Calculated properties

When C₁₀H₁₀N₂O₃ (space group P1̄) is calculated with r2SCAN+rVV10, the elastic stiffness constant C45 is 1.8 GPa, the elastic stiffness constant C46 is 0.9 GPa and the elastic stiffness constant C56 is 2.1 GPa.
When BaSnV₂O₈ (space group C2/m) is calculated with DFT (r2SCAN), the elastic stiffness constant C46 is -8.0 GPa.
When K2WO4 (space group C2/m) is calculated with DFT (r2SCAN), the elastic stiffness constant C44 is 3.7 GPa, the elastic stiffness constant C55 is 9.3 GPa, the elastic stiffness constant C66 is 5.6 GPa, the elastic stiffness constant C15 is 1.1 GPa, the elastic stiffness constant C25 is 3.1 GPa and the elastic stiffness constant C35 is 2.7 GPa.
We ran DFT (r2SCAN) on Cu3V(PO4)4 (space group Pm) and found that its elastic stiffness constant C46 is 12.0 GPa.